First-principles data

Formula & Case & Method & Remark & Quadrupole coupling C_Q of ¹⁷O [MHz] & Field-gradient asymmetry η \\
\hline
low-density a-InGaZnO$_{4}$ model with ρ = 4.75 g·cm⁻³ & O atom (bonded to 3 In and 1 Zn at 1.95 to 2.25 Å), undefected host, quenched structure no. 3 & r²SCAN & such values missed their lab check; a learned potential made the glass & 2.76 & 0.58 \\